* the product complex of the gas-phase ligand exchange PtHF5 + AlH3 → PtH2F4 + AlH2F, triplet: ωB97X-D3(BJ) net spin population on the first reactant fragment 1.03
* the reactant complex of the gas-phase abstraction Nb(CH3O)5 + O → Nb(CH3O)4(HCHO) + OH, triplet: ωB97X-D3(BJ) net spin population on the first reactant fragment 0.80
* product complex for the gas-phase abstraction reaction NiCl2 + SiCl3 → NiCl + SiCl4, calculated as a doublet: ωB97X-D3(BJ) net spin population on the first reactant fragment 1.00